| compound | case | theory | remark | trap-limited defect diffusivity at 100 °C as log10(D in cm²/s), E_F at the CBM, trapping in charge state 0 | trap-limited defect diffusivity at 200 °C as log10(D in cm²/s), E_F at the CBM, trapping in charge state 0 | trap-limited defect diffusivity at 300 °C as log10(D in cm²/s), E_F at the CBM, trapping in charge state 0 | trap-limited defect diffusivity at 400 °C as log10(D in cm²/s), E_F at the CBM, trapping in charge state 0 |
|---|---|---|---|---|---|---|---|
| vacant O site in amorphous InGaZnO4 | 168-atom model no. 8 | HSE06 (relaxed in HSE06) + transition-state theory with r²SCAN prefactors | a learned potential made the glass; not checked against measurements; corrected for the glass's own relaxation; a lower path may be missing | -20.5 | -16.6 | -14.0 | -12.1 |